DFT results

Calculations on the second transition state in the aqueous oxidation of the Si-Si bond of SiF3-Si(SiH3)(GeH3)2 (a cluster model of SiGe) by HO2⁻ (3 further explicit waters, etchant at 1 mol/L, multistep oxidation; at this point: Si-O forms, Si-Si breaks, O-O breaks and H transfer) with ωB97M-V/SMD//B3LYP-D4 yield a bond order (Wiberg) of the Si–Si linkage to the departing fragment of 0.57, an intrinsic atomic orbital (IAO) charge on the Si center of 1.81 e and a partial charge on the leaving silicon from intrinsic atomic orbital analysis of -0.13 e.
With r2SCAN with semicore states, we obtain for a Zn atom (bonded to 4 O at 1.94 to 2.02 Å) in amorphous In-Ga-Zn-O (In:Ga:Zn = 2:1:3) (non-defective cell, melt-quench realization 7) (remark: such values missed their lab check; a learned potential made the glass) a C_Q (e²qQ/h) of ⁶⁷Zn of -16.4 MHz.
Calculations on a single N adatom on bare MgO(100) with HSE06//r2SCAN+rVV10 (remark: the same calculation in r2SCAN+rVV10 missed its lab check on barriers; assumes that the spin changes freely along the path) yield a hopping diffusion barrier E_hop along the lowest-barrier direction of 0.862 eV.
Calculations on the removal of one surface atom as SiH2(g) on Si0.5Ge0.5(100)-p(2×2) buckled dimers + 9.8 H/nm² (adsorbed on the bare surface) (A = 1.23 nm² per surface cell) with r2SCAN+rVV10 (remark: not checked against measurements; a rebuilt layer, which a real surface needn't reach; an upper bound; one random arrangement of the alloy) yield a minimum removal energy over the sites sampled, any ligands coming from the surface of 4.45 eV.
With hybrid DFT (HSE06), we obtain for interstitial O near the interface of Si2N2O on Si(001) (0.6 Å into the Si from interface 2, bonded to 2 Si at charge 0, bonded to 2 Si at charge -2) (remark: one site in one model; its rebonding leaves an atom further out short of a bond; the defect moves or rebonds away from this site; this method missed its lab check) a U_eff = E(q+1) + E(q−1) − 2E(q) at q = -1 of -4.32 eV.
With r2SCAN+rVV10//rev-vdW-DF2, we obtain for the reaction CoCl2* + Si* → CoCl* + SiCl* on Co/Si-terminated CoSi(100) precovered with 13.7 Si per nm² (lateral cell area: 1.17 nm²) (remark: the same calculation in rev-vdW-DF2 missed its lab check on clean surfaces' barriers; the surface itself rearranges; the layer rearranges into a higher form than its reference, and a lower one may exist; the barrier may be too high, as the path starts above the reactants' lowest state; a lower path, on which other bonds change too, may exist; the path may rise further; the barrier may be too low, as DFT didn't follow the whole path; only an estimate, as no saddle converged; the slab's lower magnetic state isn't used) a transition-state energy relative to the separately adsorbed products of 2.46 eV.
Calculations on the reaction Br(g) → Br(surface) on initially clean Pd(111) after adsorption of 1.3 Br atoms per nm² (A = 0.79 nm² per surface cell) with RPBE//r2SCAN+rVV10 (remark: r2SCAN+rVV10 missed its lab check; its electronic state is in doubt; r2SCAN+rVV10's magnetism here may be an artefact) yield a mean ΔE_rxn from zero up to this coverage of -2.42 eV.
Calculations on the reaction Al(NMe3)2* + 3 F* → Al vacancy + AlF3(NMe3)2(g) at a top Al atom (originally bonded to 6 F) on α-AlF3(01-12) at its sixfold site (1.92 nm² cell) with rev-vdW-DF2//r2SCAN+rVV10 (remark: not checked against measurements; a state may be metastable) yield a desorption energy (E_des) of the etch product of 3.29 eV.
Calculations on antipolar Pbca-Hf0.5Zr0.5O2 with 3.12% of the host cations replaced by magnesium and 1.56% of the oxygen sites left vacant to compensate (film constrained in plane to the (001) net of the polar phase, biaxially strained by +1%, own lowest-energy orientation, alloy modeled by one Zr16Hf15MgO63 SQS) with DFT (r2SCAN) (remark: not checked against measurements) yield a shortest cell edge in the pseudocubic setting of 4.994 Å, a length of the middle pseudocubic axis of 5.100 Å and a length of the longest pseudocubic cell edge of 5.310 Å.
Calculations on Al(CH3)3* → Al(CH3)2* + CH3* on CH3-precovered (7.9 nm⁻²) Al/Rh-terminated RhAl(110) (lateral cell area: 1.01 nm²) with optB88-vdW//rev-vdW-DF2 (remark: the same calculation in rev-vdW-DF2 missed its lab check on clean surfaces' barriers; an adsorbed state may be short-lived; the barrier may be too high, as the path starts above the reactants' lowest state) yield a forward activation barrier from the adsorbed reactant of 1.84 eV.
Calculations on the reaction CH3OH* → CH2OH* + H* on Ir(211) precovered with 1.6 (MeCp) per nm² (1.82 nm² cell) with harmonic transition-state theory on r2SCAN+rVV10//rev-vdW-DF2 (remark: the same calculation in rev-vdW-DF2 missed its lab check on clean surfaces' barriers) yield a decadic logarithm of the forward rate coefficient in s⁻¹ at 200 °C of 8.1, a decadic logarithm of the forward rate coefficient in s⁻¹ at 300 °C of 8.9, a decadic logarithm of the forward rate coefficient in s⁻¹ at 400 °C of 9.4 and a log10 of the reverse rate constant in s⁻¹ at 300 °C, per site at unit coverages of 1.1.
With r2SCAN+rVV10, we obtain for rocksalt-structured ZnO with substitutional Si (4.17% of cation sites) and charge-compensating cation vacancies (4.17% of cation sites) (zero pressure, one Zn44Si2O48 SQS) (remark: not checked against measurements) an a-axis lattice constant of 4.238 Å.
Calculations on the reaction TaBr5* → TaBr4* + Br* on Si-terminated TaSi2(10-12) precovered with 3.9 N(CH3)2 per nm² (lateral cell area: 1.53 nm²) with harmonic transition-state theory on r2SCAN+rVV10//rev-vdW-DF2 (remark: the same calculation in rev-vdW-DF2 missed its lab check on clean surfaces' barriers; the surface itself rearranges; may be too fast, as any rise to the separated fragments isn't counted) yield a log10 of the reactive sticking probability at 300 °C, assuming no blocking by the layer of -1.5.
With DFT (r2SCAN), we obtain for an O atom (bonded to 2 Ga and 2 Zn; 3.35 Å from the defect) at interstitial H (charge +1; as a hydroxyl; nearest metals Zn at 2.4 Å, Zn at 2.4 Å, Zn at 2.6 Å, Ga at 2.8 Å and Zn at 2.8 Å) in amorphous In-Ga-Zn-O (In:Ga:Zn = 1:3:6) (remark: not checked against measurements; a learned potential made the glass; includes a lasting rearrangement of the glass; without the cell's charged background, about 0.2 eV higher per unit of positive charge; with the core hole its sign may differ) a ΔE_B(O 1s, initial state) with respect to the pristine-film O average of 0.08 eV and an initial-state chemical shift of the O 1s XPS binding energy from the same atom's defect-free value of 0.13 eV.
With DFT-PBEsol, we obtain for a 4-atom Co cluster on θ-TaN(0001), with a full layer of NH in the places of the next N (lowest flat-lying form) (remark: an idealized termination) a closest Co···Co contact within the cluster of 2.35 Å, a d_min to surface N of 1.77 Å, a net Bader charge of the cluster of 1.25 e, a Hirshfeld net spin population N↑ − N↓ of the cluster of 0.0 μ_B and a cluster–support adhesion energy, E_adh (gas-phase cluster fixed in the adsorbed geometry as reference, positive for binding) of 8.53 eV.
Calculations on a Ga atom (neighbours O at 1.84, 1.88 and 1.92 Å; H at 1.53 Å; nearest metal In at 3.15 Å; 1.53 Å from the defect) at an O vacancy holding two H (charge 0; as two H on metals; the missing O was bonded to 1 In and 2 Ga; nearest metals Ga at 2.0 Å, Ga at 2.1 Å, In at 2.4 Å, In at 2.9 Å and Ga at 3.6 Å) in a-InGaO (In:Ga = 2:1) with HSE06 ΔSCF on r2SCAN geometries (remark: not checked against measurements; a learned potential made the glass) yield an E_B(Ga 2p) − ⟨E_B(Ga 2p, defect-free film)⟩ of -0.09 eV.
With r2SCAN molecular dynamics, we obtain for a recoiling Si atom in Si3N4 (β-Si3N4 structure, bonded to 4 N, 182-atom cell at 0 K, kicked about 3° off [0001], 31° from pointing at a bonded neighbour, on a line that passes 0.1 Å from the Si atom 2.9 Å ahead, one trajectory after a recoil of 106 eV) a displacement of the primary knock-on atom from its lattice site at 3.35 fs of 0.87 Å, a displacement of the primary knock-on atom from its lattice site at 5.15 fs of 1.28 Å, a displacement of the primary knock-on atom from its lattice site at 7.16 fs of 1.67 Å, a displacement of the primary knock-on atom from its lattice site at 10.86 fs of 2.11 Å, a displacement of the primary knock-on atom from its lattice site at 16.69 fs of 2.42 Å and a displacement of the primary knock-on atom from its lattice site at 24.59 fs of 2.69 Å.
With ωB97M-V/SMD//B3LYP-D4 with 12 explicit outer waters, we obtain for the aqueous [TiCl(OH)(H2O)4]⁺ ion (six-coordinate octahedral, total spin 1/2) a total IAO charge of the explicit outer hydration shell of 0.48 e.
With DFT (r2SCAN), we obtain for a Zn atom (bonded to 4 O; 3.44 Å from the defect) at interstitial H (charge -1; as a hydroxyl; nearest metals Zn at 2.3 Å, Zn at 2.4 Å, In at 2.8 Å, Zn at 3.0 Å and In at 3.0 Å) in a-InZnO (In:Zn = 1:2) (remark: not checked against measurements; a learned potential made the glass; it may ionize in a larger cell; metals trap two of the electrons, and in HSE06 such forms are almost never as stable as charge +1; without the cell's charged background, about 0.2 eV higher per unit of positive charge; with the core hole its sign may differ) a ΔE_B(Zn 1s, initial state) with respect to the pristine-film Zn average of 0.04 eV and an initial-state chemical shift of the Zn 1s XPS binding energy from the same atom's defect-free value of -0.07 eV.
With DFT (r2SCAN), we obtain for a gallium monovacancy complexed with a nitrogen substitutional on phosphorus in GaP (charge -1, C3v symmetry, local vibrational mode: the highest of 2, 2-fold degenerate) (remark: the cell may be too small) a harmonic ¹⁴N → ¹⁵N isotope shift for the defect N atom of -19.5 cm^-1.
With B3LYP-D4/C-PCM with no outer waters, we obtain for [Pb(C2H5O7P2)(H2O)3]- in aqueous media (roughly square pyramidal, singlet, ligand bound by 2 phosphoryl O, protonated at alcohol O and phosphoryl O; ligand, in any protonation state: 1-hydroxyethane-1,1-diphosphonate) a r(O–H) for the most positive H of 0.970 Å, a zero-point energy of 445.5 kJ/mol and a number of atoms directly bonded to the lead atom of 5.
Calculations on an O atom (bonded to 3 In and 1 Zn at 2.11 to 2.31 Å) in a-InZnO (In:Zn = 5:1) (non-defective cell, melt-quench realization 5) with r2SCAN with semicore states (remark: such values missed their lab check; a learned potential made the glass) yield a ¹⁷O quadrupolar coupling constant C_Q of 3.30 MHz.
With RPBE//r2SCAN+rVV10, we obtain for the etch step *PH2 + *PH → *P + PH3(g) (PH3 forming from PH2 and a neighbouring PH; once the site has reacted with 3 HBr) on clean InP(110) slab (A = 1.47 nm² per surface cell) (remark: not checked against measurements; a higher saddle may lie on the way; the initial surface may have a lower form; the reference surface relaxed to a lower form; the saddle covers only a later part of the step) a barrier height of 0.88 eV.
With r2SCAN ΔSCF on r2SCAN+rVV10 geometries, we obtain for a surface Al atom (bonded to 6 Ni and 4 Al, and to Cl and W of the adsorbate; 0.1 Å above the adsorbate-free surface's top heavy atom) beside intact adsorbed WCl6 on bare NiAl(110) (coverage 1.08 per nm²) (remark: its lab check passed, but had no case like this; partly dissociated, with a bond stretched by over 18%; may be in another magnetic state; at best metastable, as a reacted form is lower) an aluminum 2p3/2 core-electron binding energy shift (ΔCEBE) from the same level in the substrate of 0.39 eV, an initial-state part of BE(Al 2p3/2) − BE(substrate Al 2p3/2) of 0.45 eV and a final-state component of the Al 2p3/2 CLS (referenced to the substrate line) of -0.06 eV.
Calculations on a lithium substitutional on gallium complexed with a boron substitutional on gallium in GaN (charge -1, C1 symmetry, local vibrational mode: the 2nd highest of 9) with DFT (r2SCAN) (remark: may lie within the host's longitudinal optical band) yield a harm. freq. of 762 cm^-1 and a mode wavenumber in the harmonic approximation (defect B as B-10 rather than B-11) of 777 cm^-1.
Calculations on a zinc substitutional on gallium complexed with a magnesium substitutional on gallium in monoclinic Ga2O3 (charge -1, spin 1/2, on the Ga site with 4 O at a mean 1.84 Å and the Ga site with 6 O at a mean 2.00 Å, about C1 symmetry, nucleus: Ga with 6 O at 1.94 to 2.10 Å, 3.4 Å from the atom with the most spin) with DD-PBE0 on HSE06 geometries yield a ⁶⁹Ga quadrupolar coupling constant C_Q of -13.5 MHz and a Voronoi spin population of the atom of -0.001 electrons.
With DFT-PBEsol, we obtain for Zr diffusion along the coincidence interface of Rh(111) with O-terminated α-quartz SiO2(0001) (coincidence-site match of 13:4 surface cells, θ = 13.9°, SiO2 strain -1.5%, -1.5%) (remark: the same calculation in r2SCAN missed its lab check; an idealized interface) a relative stability of substitutional Zr (energy above the lowest-energy Zr state there) of 0.00 eV.
Calculations on a Ge atom (bonded to 4 O at 1.71 to 1.91 Å; 3.2 Å from the defect's centre; 3.2 Å into the amorphous GeO2 from the interface) at an O vacancy (charge 0; 4.9 Å into the amorphous GeO2 from the interface) in a stack of (001)Ge/GeO2 structure with hybrid DFT (HSE06) (remark: one small model of the interface; atoms move off their sites) yield a ground-state Ge partial charge from intrinsic atomic orbitals of 1.66 e.
With HSE06 ΔSCF on r2SCAN+rVV10 geometries, we obtain for a surface Hf atom (bonded to 6 O, and to C of the adsorbate; 1.3 Å below the adsorbate-free surface's top heavy atom; one of 3 alike) beside intact adsorbed MgCp2 on clean monoclinic HfO2(-111) surface (adsorbed at a surface density of 0.76 × 10¹⁴ per cm²) (remark: its lab check passed, but had no case like this; partly dissociated, with a bond stretched by over 18%; its calibration, in a metal, may not carry over; less sure for a transition metal in a compound) an E_B(Hf 4f7/2) (adsorbate-free surface E_vac = 0, calibrated to one experimental line) of 21.64 eV.
With hybrid DFT (HSE06), we obtain for polar orthorhombic (Pca21) ZrO2 with Ho on 18.8% of the cation sites and compensating vacancies on 4.69% of the O sites (zero pressure, one Zr26Ho6O61 SQS) (remark: the polar phase is strongly distorted; a more distorted form of the stress-free polar phase is lower) a mean static dielectric constant at fixed strain of 27.3, a static relative permittivity ε_r along the long axis a at constant strain of 22.4, a static dielectric constant along b at fixed strain of 26.1 and an ε_c at fixed strain (static, polar axis) of 33.3.
With rev-vdW-DF2, we obtain for the reaction Ti(CH3)Cp2* → TiCp2* + CH3* on Si/Ti-terminated C54-TiSi2(131) (axes a < b < c) (remark: this method missed its lab check; an adsorbate's ring lies on the surface, and has nearly left its metal) a forward activation barrier from the adsorbed reactant of 0.66 eV.
Calculations on an O vacancy near the interface of Si4O5N2 on Si(001) (4.8 Å into the amorphous Si4O5N2 from interface 2, at a site bonded to 2 Si) with hybrid DFT (HSE06) (remark: one site in one model; one charge is only metastable; the carrier is trapped on other atoms nearby; its rebonding leaves an atom further out short of a bond; this method missed its lab check; includes rebonding) yield a mass-weighted atomic displacement on charge capture or emission, ΔQ (+1/0) of 18.5 amu^½ Å.